| Crystal | Case | Method | Remark | Largest F-Mo-N angle [degrees] |
|---|---|---|---|---|
| gaseous MoF3(NH2) | name: amidotrifluoromolybdenum | ωB97X-D3(BJ) | - | 116 |
| gaseous MoF5(NHMe)⁺ | doublet, cation of: pentafluoro(methylamido)molybdenum | ωB97X-D3(BJ) | the ion is at best metastable | 180 |
| gaseous MoF3(NH2)⁺ | doublet, cation of: amidotrifluoromolybdenum | ωB97X-D3(BJ) | - | 104 |